With RPBE on r2SCAN geometries, we obtain for Rh on Os's site at the I2 stacking fault on (0001) in Os (P63/mmc) (remark: not checked against measurements) a segregation energy (on the site nearest the fault plane, negative if bound) of -0.233 eV.
With RPBE on rescaled rev-vdW-DF2 geometries, we obtain for one C atom in Ti(0001) (substitutional site, top surface layer) (C does not stay on-site when relaxed) (remark: the same calculation in rev-vdW-DF2 missed its lab check on pure metals; magnetic, but relaxed without spin; reference state: metastable, as a structure with a displaced host atom lies over 1 eV lower) a segregation energy (from the like site 4.5 Å deep, negative if this site is favored) of -1.46 eV.